Simulation summary

Hf2Zr2S3Se5 (P3m1), +3% biaxial strain in the (0001) plane by r2SCAN+D3(BJ) -> strain component in the direction normal to (0001) -1.446 %